Calculated properties

| compound | space group | method | remark | energy of mixing ΔE_mix (reference states: WMoSe₃Te and WMoSe₃S, both in space group P3m1) [meV atom⁻¹] |
|---|---|---|---|---|
| W₂Mo₂Se₆TeS | P3m1, trigonal | PET-OMAD-S+D3(BJ) (machine-learned potential) | doubtful: the cell and its end members may not have kept one structure | 4.319 |